When tetragonal scheelite TlReO₄ is calculated with r²SCAN, the electron band mass is 1.41 m_e. We ran r2SCAN+rVV10 on monoclinic SiAsH (P2₁/m) and found that its electron band mass is 0.34 m_e. We ran r²SCAN on tetragonal sodium magnesium antimonide (NaMgSb) (P4/nmm) and found that its electron band mass is 0.47 m_e. We ran r²SCAN on In2O2(CN2) (P-3m1) and found that its electron band mass is 0.42 m_e. When orthorhombic rubidium chromium selenide (Rb₂CrSe₂) (Immm) is calculated with r2SCAN+rVV10, the electron band mass is 0.78 m_e. We ran r²SCAN on rhombohedral Ca₃Sb₂I₆ (R3̄m) and found that its electron band mass is 0.17 m_e. In experiments on Ag2S (β), the electron mass is 0.23 m_e. We ran r2SCAN+rVV10 on orthorhombic silver sulfide (Ag₂S) (Cmcm) and found that its electron band mass is 0.28 m_e. We ran r2SCAN+rVV10 on rhombohedral Ra₃SnSeS₃ (R3m) and found that its electron band mass is 0.64 m_e. We ran r²SCAN on ScOBr (Pmmn) and found that its electron band mass is 1.77 m_e. When cubic Li₃Sb is calculated with r²SCAN, the electron band mass is 0.36 m_e. When trigonal silver platinum selenide (AgPt₂Se₃) (P3̄m1) is calculated with r2SCAN+rVV10, the electron band mass is 0.18 m_e. When hexagonal lithium manganese copper arsenide (Li₃MnCuAs₂) (P6₃mc) is calculated with r²SCAN, the electron band mass is 0.88 m_e. We ran r²SCAN on tetragonal strontium zirconium nitride (SrZrN₂) (P4/nmm) and found that its electron band mass is 0.37 m_e. When LiHg2GaSe4 (I-4) is calculated with r2SCAN+rVV10, the electron band mass is 0.13 m_e. When rhombohedral Li₃SnSb₃Te₇ (R3) is calculated with r2SCAN+rVV10, the electron band mass is 0.19 m_e. When trigonal MgMoTe₂Cl₂ (P3m1) is calculated with r²SCAN, the electron band mass is 0.89 m_e. When tetragonal calcium zinc tin phosphide (CaZnSn₂P₄) (I4̄) is calculated with r²SCAN, the electron band mass is 0.15 m_e. We ran r2SCAN+D4 on monoclinic LiGe₂As₃ (Cc) and found that its electron band mass is 0.23 m_e. We ran r²SCAN on tetragonal thallium mercury tin sulfide (Tl₂HgSnS₄) (I4̄2m) and found that its electron band mass is 0.55 m_e. We ran r2SCAN+rVV10 on rhombohedral barium bismuth bromide (Ba₂BiBr) (R3̄m) and found that its electron band mass is 0.41 m_e. When triclinic ReSeS (P1̄) is calculated with r2SCAN+rVV10, the electron band mass is 0.78 m_e. When tetragonal KCdPS₄ (I4̄) is calculated with r2SCAN+rVV10, the electron band mass is 0.67 m_e. When hexagonal ScHSe (P6̄m2) is calculated with HSE06 with spin-orbit coupling where it matters, the electron band mass is 0.89 m_e. We ran r2SCAN+rVV10 on InTeI (Pmn21) and found that its electron band mass is 0.27 m_e. We ran r2SCAN+rVV10 on cubic cesium copper scandium iodide (Cs₂CuScI₆) (Fm3̄m) and found that its electron band mass is 0.63 m_e. In experiments on Mg2Si (Fm-3m), the electron mass is 0.46 m_e. We ran r²SCAN on antifluorite Mg₂Si and found that its electron band mass is 0.29 m_e. When AgAlS2 (P3m1) is calculated with r²SCAN, the electron band mass is 0.27 m_e. When vacancy-ordered double perovskite Cs₂HfCl₆ is calculated with r2SCAN+rVV10, the electron band mass is 2.26 m_e. When monoclinic HfS₂I₂ (C2/m) is calculated with r2SCAN+rVV10, the electron band mass is 1.90 m_e. We ran r2SCAN+rVV10 on RbSn2IBr4 (I4/mcm) and found that its electron band mass is 0.27 m_e. We ran r2SCAN+rVV10 on In4Te4SeS (Pc) and found that its electron band mass is 0.18 m_e. When Ca2PtTe2Cl4 (P-3m1) is calculated with r²SCAN, the electron band mass is 0.58 m_e.